1. NaRbTe (F-43m): PET-OMAD-S (machine-learned potential) formation energy -0.87 eV per atom
2. HgMg3Te4 (Pm, monoclinic): LDA (remark: doubtful: it includes the strain energy of another functional's geometry) formation energy -0.65 eV per atom